PBE0-D3(BJ)//ωB97X-D3(BJ) gives the gas-phase dissociative electron attachment e⁻ + BMeBr2 → BMeBr⁻ + Br (remark: not checked against measurements) a 0 K thermochemical threshold energy of 3.73 eV.
transition-state theory on optB88-vdW//r2SCAN+rVV10 gives the reaction O-H* + Hf(NMe2)4 → O-Hf(NMe2)3* + HNMe2 (Hf(NMe2)4 = tetrakis(dimethylamido)hafnium) at a full inhibitor layer of butylphosphonic acid (bound by BuPO3H2 + OH* → PC4H10O3* + H2O; 3.4 per nm²) on amorphous SiO2 surface bearing 4.1 OH groups per nm² (1.45 nm² cell, gas at 10 Pa) (remark: not checked against measurements; from a constrained structure, not a true saddle; one patch of a glass that a learned potential made; the final products' energy is unknown; the slab has a lower form; with estimated vibrations) a log₁₀ of the net reaction rate per surface site (s⁻¹) at 150 °C, side reactions ignored of -50.2, a log₁₀ of the net reaction rate per surface site (s⁻¹) at 250 °C, side reactions ignored of -41.7 and a log₁₀ of the net reaction rate per surface site (s⁻¹) at 350 °C, side reactions ignored of -35.8.
LAK on r2SCAN geometries predicts that an O atom (bonded to 2 In and 2 Zn at 2.04 to 2.15 Å) in amorphous mixed oxide of indium, gallium and zinc in the atomic proportions 3:1:2 (defect-free, quenched sample 6) (remark: such values missed their lab check; a learned potential made the glass) has a C_Q (e²qQ/h) of ¹⁷O of 2.60 MHz.
transition-state theory on r2SCAN+rVV10 gives the reaction B(CH3)3(g) → B(CH3)2* + CH3* (dissociative adsorption) at the two atoms of one dimer (bare Si and bare Si) on (2×1)-reconstructed Si(001) slab with the remaining surface sites capped by H atoms (2.36 nm² cell) (remark: this method missed its lab check on barriers) a log10(k_f/s⁻¹) at 800 °C starting from the adsorbed pre-reaction complex of 11.6 and a log10(k_f/s⁻¹) at 1000 °C starting from the adsorbed pre-reaction complex of 11.6.
scalar-relativistic MP2 gives an isolated neutral Ca–Cu atom pair (lowest electronic state found, head-on collision, by centre-of-mass energy) (remark: not checked against measurements) a r_min at 1 eV of 1.890 Å, a r_min at 3 eV of 1.708 Å, a r_min at 10 eV of 1.438 Å, a r_min at 30 eV of 1.195 Å, a r_min at 100 eV of 0.932 Å and a r_min at 300 eV of 0.708 Å.
transition-state theory on optB88-vdW//r2SCAN+rVV10 predicts that the reaction HfCp(NMe2)3 → Hf(C5H5)(NMe2)2* + NMe2* (HfCp(NMe2)3 = (cyclopentadienyl)tris(dimethylamido)hafnium) at a full inhibitor layer of isopropanol (bound by iPrOH → C3H7O* + ½ H2; 4.0 per nm²), less one molecule per cell, on W(110) (clean surface) (1.48 nm² cell, gas at 10 Pa) (remark: not checked against measurements; a product has no bond to the surface, and might desorb; an unconfirmed saddle; the inhibitors move aside, over an unknown barrier; the product can fall back, so it assumes a further step that takes 1 s; with estimated vibrations) has a log₁₀ of the net reaction rate per surface site (s⁻¹) at 150 °C, side reactions ignored of -28.0, a log₁₀ of the net reaction rate per surface site (s⁻¹) at 250 °C, side reactions ignored of -26.2 and a log₁₀ of the net reaction rate per surface site (s⁻¹) at 350 °C, side reactions ignored of -25.2.
HSE06 on r2SCAN geometries predicts that an O atom (neighbours Zn at 1.95 Å (which has 3 O), Zn at 1.95 Å (4 O), Zn at 2.09 Å (5 O), In at 2.10 Å (5 O); 2.7 Å from the defect) at an O vacancy holding two H (charge 0; as two H on metals; the missing O was bonded to 1 In, 1 Ga and 1 Zn; nearest metals Zn at 2.1 Å, In at 2.1 Å, Zn at 2.7 Å, Ga at 3.0 Å and Ga at 3.1 Å) in a-InGaZnO4 obtained at a quenching rate of 3 K ps⁻¹ (remark: such values missed their lab check; a learned potential made the glass) has a C_Q (e²qQ/h) of ¹⁷O of -2.33 MHz and a η (EFG) of 0.73.
HSE06-D3(BJ)//r2SCAN+rVV10 gives the reaction N-H* + WCl5 → N-WCl4* + HCl at a full inhibitor layer of acetylacetone (enol) (bound by Hacac + NH2* → C5H7O2* + NH3; 3.4 per nm²), less one molecule per cell, on a-Si3N4 with 4.3 NH2/nm² and 4.3 NH/nm² (1.16 nm² cell) (remark: not checked against measurements; from a constrained structure, not a true saddle; its edge-sharing tetrahedra may be unusually reactive; one patch of a glass that a learned potential made; the slab has a lower form; the true top may be higher) a transition-state level, with the zero of energy at the separated reactants of 0.21 eV, an activation energy from the adsorbed state of 1.86 eV and an inhibitor-induced shift in transition-state energy (inhibited minus uninhibited surface, each at its best site) of 1.98 eV.
ωB97M-V//ωB97X-D3(BJ) gives gaseous BCl2(OEt) (name: dichloro(ethoxy)borane) (remark: not checked against measurements) a vertical ionization energy of 11.34 eV and an adiabatic ionisation potential (AIP) of 10.61 eV.
transition-state theory on r2SCAN+rVV10 gives the reaction SiH2(NEt2)2 → SiH(NEt2)2* + H* (SiH2(NEt2)2 = bis(diethylamino)silane) on Mo(110) (clean surface) (1.12 nm² cell, gas at 10 Pa) (remark: this method missed its lab check on sticking probabilities; an upper limit; crowded by its periodic images; no saddle was found) a log₁₀ of the net reaction rate per surface site (s⁻¹) at 150 °C, side reactions ignored of 4.3, a log₁₀ of the net reaction rate per surface site (s⁻¹) at 250 °C, side reactions ignored of 4.2, a log₁₀ of the net reaction rate per surface site (s⁻¹) at 350 °C, side reactions ignored of 4.2 and a log₁₀ of the net reaction rate per surface site (s⁻¹) at 450 °C, side reactions ignored of 4.2.
optB88-vdW//rev-vdW-DF2 predicts that CH3NH2 adsorbed on Ru(0001) (remark: the same calculation in rev-vdW-DF2 missed its lab check on binding energies) has a Gibbs adsorption energy within the harmonic approximation at 200 °C and 10 Pa of -0.13 eV, a Gibbs adsorption energy within the harmonic approximation at 300 °C and 10 Pa of 0.12 eV and a Gibbs adsorption energy within the harmonic approximation at 400 °C and 10 Pa of 0.36 eV.
r2SCAN+rVV10 gives a Si dangling bond (backed by two O and one Si) near the interface of SiO2 on Si(111) (1.4 Å into the amorphous SiO2 from interface 1, total charge 0, reaction: Si• + NH3 → Si-NH2 + H) (remark: one path at one site in one model; the released atom ends up bonded, not free; an end point may not be fully relaxed; more than one step, with one saddle converged; not checked against measurements) a forward energy barrier of 0.14 eV.
r2SCAN-D4//ωB97X-D3(BJ) gives the ionizing electron–RuF2(OH) collision in the gas phase that yields the RuF2 cation, a neutral OH fragment and 2 free electrons (remark: not checked against measurements) a 0 K thermochemical threshold energy of 12.89 eV.
DFT (PBEsol) predicts that the band of the rock of SH2 bonded to Zn (mixed with the wag of SH2 bonded to Zn; the higher in wavenumber of 2 such; one mode per cell) on mixed adlayer of H2S, SH and H on sphalerite-structure ZnS(110), formed by adsorbing one molecule per top-layer Zn and dissociating a third of the molecules (1.2 nm² cell) (remark: not checked against measurements; rough, from few k-points) has an IR intensity per cell summed over both in-plane directions of 1.7 km/mol.
rev-vdW-DF2//r2SCAN+rVV10 gives the reaction Mg* + F* + SiCl4(g) → MgCl* + SiFCl3(g) at a top Mg atom (originally bonded to 5 F) on (110) MgF2 surface (1.58 nm² cell) (remark: not checked against measurements; a state may be metastable) an energy change on ligand uptake of 0.43 eV.
ωB97M-V/SMD//B3LYP-D4 gives the first transition state in the aqueous cleavage of the Si-N bond of Si(NH2)3-NHSiH3 (a cluster model of silicon nitride) by water (3 further explicit waters, in pure water, associative path; at this point: Si-O forms) a WBI(Si–N_leaving) of 0.77, an IAO atomic charge at the Si centre of 1.74 e, an IAO charge on the leaving N of -1.19 e and a Wiberg bond index of the forming Si–O bond of 0.13.